According to DFT-HSE06, the (100) surface of HfTi2Si2 (space group P4/mbm) (3.4 Å film) has a vacuum work function of 4.00 eV. According to DFT-r2SCAN, HfPdAgIn (space group F-43m) has an a of 6.626 Å.